DFT results

* splitting of the silicon–bromine bond of Si(SiH3)3–Br (a cluster mimicking silicon etched with a halogen) by solvent water with assistance from H3PO4, 1 M etchant, 3 more waters treated explicitly, associative channel: PBE0-D3(BJ)/SMD//B3LYP-D4 (remark: this method missed its lab check; no saddle was found, so a constrained structure stands in for it) ΔG‡(TS1) vs. separated reactants (Si–O formation, 25 °C) 41.8 kJ mol⁻¹
* one Ne atom on free-standing graphene with a six-atom hole (one ring) whose 6 rim atoms are replaced by N: transition-state theory on HSE06-D3(BJ) on r2SCAN+rVV10 geometries (remark: not checked against measurements; rough, by a factor of ten or more; no tunnelling) log10(k/s⁻¹) for crossing the permeation barrier, per pore, from the gas at 1 bar and 25 °C 4.6, log10(k/s⁻¹) for crossing the permeation barrier, per pore, from the gas at 1 bar and 400 °C 5.8
* an O vacancy near the interface of amorphous Al2O3 on amorphous InGa3Zn2O8, 6.5 Å into the amorphous InGa3Zn2O8 from interface 2, at a site bonded to 1 Ga + 2 In + 1 Zn: DFT-HSE06 (remark: one site in one model; a metastable level; the glass itself may hold the carrier; this method missed its lab check; includes rebonding) Franck–Condon (vertical) transition level from charge +1 to 0, above E_v of a-InGa3Zn2O8 3.06 eV, E(q = 0, geometry of q = +1) − E(q = 0, relaxed geometry) 1.03 eV, Franck–Condon (vertical) transition level from charge 0 to +1, above E_v of a-InGa3Zn2O8 0.84 eV, E(q = +1, geometry of q = 0) − E(q = +1, relaxed geometry) 1.20 eV, configuration-coordinate difference ΔQ between the +1 and 0 charge states 5.0 amu^½ Å
* the gas-phase dissociation VO⁻ → V + O⁻: ωB97M-V//ωB97X-D3(BJ) (remark: not checked against measurements; unsure, as CCSD(T) disagrees; a ground state's spin is unsure) ΔE of dissociation at 0 K 5.72 eV
* gas-phase reaction [MoF4]2 → 2 MoF4: ωB97M-V//PBE0-D3(BJ) (remark: not checked against measurements; a ground state's spin is unsure) Δ_dissH(298 K) 100.7 kJ mol⁻¹, G(products) − G(reactants) at 298 K and 1 bar 48 kJ mol⁻¹, G(products) − G(reactants) at 500 K and 1 bar 13 kJ mol⁻¹, G(products) − G(reactants) at 700 K and 1 bar -21 kJ mol⁻¹
* dissociation step *CH3CH(CH3)NC(CH3)NC(CH)CH3 → *CH3CH(CH3)NC(CH3)N + *CH3CCH on the (100) facet of CoSi terminated by both Co and Si: harmonic transition-state theory on rev-vdW-DF2 (remark: this method missed its lab check on barriers) log10(k_f/s⁻¹) at 200 °C 8.5, log10(k_f/s⁻¹) at 300 °C 9.4, log10(k_f/s⁻¹) at 400 °C 10.1, 300 °C reverse rate constant per site at unit coverages, log10(k/s⁻¹) 7.6
* h-BN in P63/mmc, Fe on B's site: DFT-HSE06 (remark: a charge may not be stable; this method missed its lab check) q_min (lowest stable charge state) -2 e
* CoAl (cobalt aluminide) in Pm-3m, freestanding 1.2-nm-thick (110)-oriented thin film, slab of 6 atomic layers, ordered O adlayer (8.9 atoms/nm²) on the top surface: DFT-PBEsol (remark: not checked against measurements) adsorption energy per O atom relative to ½ O2 (negative = bound, no ZPE) -3.38 eV
* InGaZnO4 (amorphous, quench rate = 270 K/ps), O atom (bonded to 2 Ga and 1 Zn; 3.25 Å from the defect) at an O vacancy holding one H (charge -1; as H on metal; the missing O was bonded to 1 In, 1 Ga and 1 Zn; nearest metals Zn at 1.5 Å, Ga at 2.0 Å, In at 2.8 Å, In at 3.2 Å and Ga at 3.3 Å): DFT-r2SCAN (remark: not checked against measurements; a learned potential made the glass; it may ionize in a larger cell; metals trap two of the electrons, and in HSE06 such forms are almost never as stable as charge +1; without the cell's charged background, about 0.2 eV higher per unit of positive charge; with the core hole its sign may differ) ΔE_B(O 1s, initial state) with respect to the pristine-film O average 0.26 eV, O 1s binding energy shift without final-state effects, relative to the same atom in the absence of the defect -0.12 eV
* pristine tungsten (110) substrate, surface W atom (bonded to 10 W, and to Cl of the adsorbate; level with the adsorbate-free surface's top heavy atom; one of 5 alike) beside reacted Si2Cl6 (split into ClSi (on W), Cl2Si (on W) and 3 × Cl (on W)), adsorbed at a surface density of 0.88 × 10¹⁴ per cm²: PBEsol ΔSCF on r2SCAN+rVV10 geometries (remark: its lab check passed, but had no case like this; other products may be lower) tungsten 4f7/2 electron binding energy below the Fermi level after calibration against a single experimental peak 31.23 eV, XPS chemical shift of W 4f7/2 from the substrate component -0.16 eV
* Ca-Ti co-doped wurtzite AlN with 4.17% Ca and 4.17% Ti on the cation sites, unstressed, disorder represented by a single Al44Ca2Ti2N48 quasirandom cell: r2SCAN+rVV10 (remark: this method missed its lab check) thickness-mode electromechanical coupling coefficient kt² 8.1 %
* gaseous NiCl2(thf), name: dichloro(tetrahydrofuran)nickel: ωB97M-V//ωB97X-D3(BJ) anion energy change on optimisation from the neutral molecule's geometry -0.25 eV
* uncovered Ru(0001) surface, reaction MoCl5 → MoCl4* + Cl* (dissociative adsorption), lateral cell area of 1.01 nm²: RPBE//r2SCAN+rVV10 (remark: not checked against measurements; its electronic state is in doubt; other bonds change too) energy change on going from the separated reactants to the product -3.49 eV
* reaction Mo(C6H6)* → Mo(cyclo[CCHCHCHCHCH])* + H* on Si-terminated tetragonal MoSi2(112) precovered with 9.7 Si per nm², lateral cell area: 1.24 nm²: optB88-vdW//rev-vdW-DF2 (remark: the same calculation in rev-vdW-DF2 missed its lab check on clean surfaces' barriers; the layer has a lower arrangement that the search missed; the barrier may be far too high, as the path may not begin at the reactant's lowest pose; the surface itself rearranges; counts from the reactant's rearranged layer; the top may be too high, as its layer is in a higher form than the reactant's; the barrier may be too low, as DFT didn't follow the whole path; it binds differently on the clean surface) change in apparent activation energy relative to the clean surface, both measured from the gas phase 0.64 eV
* o-ZrO2 (Pca2₁, polar) with 1.56% of O sites vacant and uncompensated, Zr32O63 cell relaxed to zero stress, spatially uniform P reversal passing through the tetragonal configuration: r2SCAN+rVV10 (remark: this method missed its lab check; real films switch at far lower fields) ideal coercive field from the steepest point of the switching energy profile, forward 10.7 MV/cm, intrinsic coercive field from the maximum slope of the switching path, backward 10.8 MV/cm
* carbon-doped InP (F-43m) with a dopant concentration of 7.3×10²⁰ atoms/cm³ (3.7% of the indium replaced), periodic array of neutral dopants, at the undoped r2SCAN+rVV10 lattice, site symmetry 3m, no spin-orbit coupling: DFT-r2SCAN (remark: not checked against measurements; another form is close in energy, and other methods may prefer it) calculated bandgap from the top of the filled bands to the bottom of the empty bands in the doped cell, on the sampled k-mesh 0.269 eV
* gas-phase dissociative electron attachment e⁻ + Ir(acac)2 → Ir(acac) + acac⁻, acac: acetylacetonato: r2SCAN-D4//ωB97X-D3(BJ) (remark: not checked against measurements) thermodynamic energy threshold E_thr at 0 K 2.44 eV
* aqueous binding of C3H2O4²⁻ to [Fe(H2O)6]²⁺ yielding [Fe(C3H2O4)(H2O)4] + 2 H2O, ligand, in any protonation state: malonate: LC-ωPBE-D3(BJ)/SMD//B3LYP-D4 with no outer waters (remark: the same calculation in ωB97M-V/SMD missed its lab check; the method's mean absolute error on like measurements is 8.8 log units) log10 of the association constant at 25 °C 13.2
* Ir substituting for Mo in free-standing monolayer 2H-MoSe2: r2SCAN+rVV10 (remark: not checked against measurements) neutral defect formation energy E_f with respect to fcc iridium and bcc molybdenum 3.41 eV
* gaseous CuMe⁻, doublet, anion of: methylcopper: ωB97X-D3(BJ) Hirshfeld atomic charge of Cu -0.48 e, Hirshfeld (stockholder) charge of the coordinated methyl group -0.51 e, Hirshfeld spin population ρ_spin(Cu) 0.87, spin population on the CH₃ ligand from Hirshfeld analysis 0.13
* Tl_i in amorphous Si3N4, averaged over cells with only the lowest-energy site of each counted: PBEsol on r2SCAN geometries (remark: not checked against measurements; a learned potential made the glass; the guest binds to a flaw of the glass in some cells; charge or spin leaves the guest in some cells; inside a band) ε(+/3+) − E_v -0.33 eV
* system of one S atom and an unsupported graphene layer with one vacant C site: rev-vdW-DF2 on r2SCAN+rVV10 geometries (remark: r2SCAN+rVV10 missed the one such barrier measured; only between two bound sites, not for getting free; partly strain, at r2SCAN+rVV10's lattice constant) barrier height for translocation through the sheet starting from where it lands 2.55 eV
* the aqueous cleavage of the Si-Si bond of SiH2(SiH3)-SiH3 (a cluster model of silicon) by water (helped by ethylenediamine), 3 further explicit waters, etchant at 1 mol/L, associative path: r2SCAN-D4/SMD//B3LYP-D4 (remark: this method missed its lab check; in ωB97M-V/SMD it lies below a neighboring minimum, so is no barrier from that side) G_rel of the 3rd TS (H transfer, T = 25 °C, zero at separated reactants) 53.6 kJ mol⁻¹
* N on O's site in amorphous In-Ga-Zn oxide (In:Ga:Zn = 3:2:1), at an O site originally bonded to Ga at 1.87 Å, Zn at 2.04 Å, Zn at 2.09 Å, In at 2.10 Å: DFT-HSE06 (remark: a learned potential made the glass; not checked against measurements, and a related check on crystals missed; a single hole may be bound too weakly; one site in one model; includes a lasting rearrangement of the glass) U_eff -0.15 eV